Computed values

Pb4CdSTe4 (R-3m) / PET-OMAD-S (machine-learned potential) / stiffness matrix element C44: 27.03 GPa / Poisson's ratio (Hill): 0.334 / polycrystalline longitudinal sound velocity: 2.876 km s⁻¹ / S-wave velocity of the polycrystalline material: 1.435 km s⁻¹ / θD from elastic constants: 153.5 K
Sc3CoAu2 (P4/mmm) / PET-OMat-S (machine-learned potential) / stiffness matrix element C44: 49.77 GPa / Poisson's ratio (Hill): 0.332
Ga4Al3P3As4 (R3m, rhombohedral) / PET-OMat-S (machine-learned potential) / stiffness matrix element C44: 37.44 GPa / Poisson's ratio (Hill): 0.243 / empirically estimated Vickers hardness: 6.386 GPa
Rh3Ni (Fmmm) / PET-OMat-S (machine-learned potential) / stiffness matrix element C44: 157.6 GPa / Poisson's ratio (Hill): 0.280 / polycrystalline longitudinal sound velocity: 5.883 km s⁻¹ / S-wave velocity of the polycrystalline material: 3.254 km s⁻¹ / θD from elastic constants: 455.3 K
Li2RaSiS4 (I-42m, tetragonal) / PET-MAD-S 1.6 (machine-learned potential) / stiffness matrix element C44: 11.40 GPa / Poisson's ratio (Hill): 0.342 / polycrystalline longitudinal sound velocity: 4.313 km s⁻¹ / S-wave velocity of the polycrystalline material: 2.114 km s⁻¹ / θD from elastic constants: 247.2 K
Pt3Ag2 (I4/mmm) / MACE-MPA-0 (machine-learned potential) / stiffness matrix element C44: 59.87 GPa / Poisson's ratio (Hill): 0.356 / polycrystalline longitudinal sound velocity: 3.715 km s⁻¹ / S-wave velocity of the polycrystalline material: 1.756 km s⁻¹ / θD from elastic constants: 231.4 K
BaPdAg2In4 (R-3m, rhombohedral) / PET-MAD-S 1.6 (machine-learned potential) / stiffness matrix element C44: 21.26 GPa / Poisson's ratio (Hill): 0.336 / polycrystalline longitudinal sound velocity: 3.191 km s⁻¹ / S-wave velocity of the polycrystalline material: 1.585 km s⁻¹ / θD from elastic constants: 182.3 K
Mg3Y3Au2Ga (P-62m, hexagonal) / MACE-MPA-0 (machine-learned potential) / stiffness matrix element C44: 43.88 GPa / Poisson's ratio (Hill): 0.323 / polycrystalline longitudinal sound velocity: 3.956 km s⁻¹ / S-wave velocity of the polycrystalline material: 2.023 km s⁻¹ / θD from elastic constants: 236.8 K
ordered MgIn4.5Ga0.5 (P4/mmm, tetragonal) / PET-OMAD-S (machine-learned potential) / stiffness matrix element C44: 11.38 GPa / Poisson's ratio (Hill): 0.411
Rb2NiCl5 (I4mm, tetragonal) / PET-OMat-S (machine-learned potential) / stiffness matrix element C44: 6.93 GPa / maximum zone-centre phonon frequency ω_max of the modelled cell: 340.7 cm-1 / Poisson's ratio (Hill): 0.277 / polycrystalline longitudinal sound velocity: 2.623 km s⁻¹ / S-wave velocity of the polycrystalline material: 1.458 km s⁻¹ / θD from elastic constants: 154.0 K
VNi6Si (P4/mmm, tetragonal) / DFT-HSE06 / stiffness matrix element C44: 134.0 GPa / Poisson's ratio (Hill): 0.306
BaMnCoP2 (I-4m2, tetragonal) / MACE-MPA-0 (machine-learned potential) / stiffness matrix element C44: 47.90 GPa / Poisson's ratio (Hill): 0.264 / polycrystalline longitudinal sound velocity: 5.048 km s⁻¹ / S-wave velocity of the polycrystalline material: 2.858 km s⁻¹ / θD from elastic constants: 359.3 K
Zr6Fe7 (R-3m, rhombohedral) / EAM (force field) / stiffness matrix element C44: 66.38 GPa / Poisson's ratio (Hill): 0.301 / polycrystalline longitudinal sound velocity: 5.981 km s⁻¹ / S-wave velocity of the polycrystalline material: 3.192 km s⁻¹ / θD from elastic constants: 430.1 K
TaNb2WC4 (R3m, rhombohedral) / PET-OMat-S (machine-learned potential) / stiffness matrix element C44: 195.0 GPa / Poisson's ratio (Hill): 0.271 / polycrystalline longitudinal sound velocity: 6.874 km s⁻¹ / S-wave velocity of the polycrystalline material: 3.850 km s⁻¹ / θD from elastic constants: 571.3 K
In2Ga2SSe3 (P3m1) / SevenNet-0+D3(BJ) (machine-learned potential) / stiffness matrix element C44: 7.30 GPa / Poisson's ratio (Hill): 0.311
Ti3Ta4NbC4 (P3m1, trigonal) / MACE-MPA-0 (machine-learned potential) / stiffness matrix element C44: 37.30 GPa / Poisson's ratio (Hill): 0.345
Sc2Rh3Ga (P-3m1, trigonal) / PET-OMat-S (machine-learned potential) / stiffness matrix element C44: 63.67 GPa / Poisson's ratio (Hill): 0.306 / polycrystalline longitudinal sound velocity: 5.338 km s⁻¹ / S-wave velocity of the polycrystalline material: 2.824 km s⁻¹ / θD from elastic constants: 374.8 K
PdAuSn4 (P4/mmm) / PET-OMAD-S (machine-learned potential) / stiffness matrix element C44: 7.27 GPa / Poisson's ratio (Hill): 0.436
GdNiGa (P-62m) / SevenNet-0 (machine-learned potential) / stiffness matrix element C44: 29.49 GPa / maximum zone-centre phonon frequency ω_max of the modelled cell: 187.2 cm-1 / Poisson's ratio (Hill): 0.399 / polycrystalline longitudinal sound velocity: 3.711 km s⁻¹ / S-wave velocity of the polycrystalline material: 1.520 km s⁻¹ / θD from elastic constants: 194.3 K
ScRh2Si (I4/mmm, tetragonal) / PET-OMAD-S (machine-learned potential) / stiffness matrix element C44: 81.24 GPa / Poisson's ratio (Hill): 0.338 / polycrystalline longitudinal sound velocity: 5.902 km s⁻¹ / S-wave velocity of the polycrystalline material: 2.921 km s⁻¹ / θD from elastic constants: 404.4 K
Ga4B2As5Sb (P3m1) / PET-OMat-S (machine-learned potential) / stiffness matrix element C44: 33.50 GPa / Poisson's ratio (Hill): 0.270 / empirically estimated Vickers hardness: 5.435 GPa
Cr4AuGeC2 (P-6m2) / MACE-MPA-0 (machine-learned potential) / stiffness matrix element C44: 44.15 GPa / Poisson's ratio (Hill): 0.336 / polycrystalline longitudinal sound velocity: 5.103 km s⁻¹ / S-wave velocity of the polycrystalline material: 2.536 km s⁻¹ / θD from elastic constants: 375.0 K
Tl2LiMnH6 (P-3m1, trigonal) / DFT-r2SCAN / stiffness matrix element C44: 5.53 GPa / maximum local spin moment: 1.712 Bohr magnetons / Poisson's ratio (Hill): 0.329 / polycrystalline longitudinal sound velocity: 2.231 km s⁻¹ / S-wave velocity of the polycrystalline material: 1.126 km s⁻¹ / θD from elastic constants: 160.4 K
MgBePb2As4 (I-4) / PET-MAD-S 1.6 (machine-learned potential) / stiffness matrix element C44: 34.51 GPa / maximum zone-centre phonon frequency ω_max of the modelled cell: 485.3 cm-1 / Poisson's ratio (Hill): 0.289 / polycrystalline longitudinal sound velocity: 3.841 km s⁻¹ / S-wave velocity of the polycrystalline material: 2.092 km s⁻¹ / θD from elastic constants: 233.9 K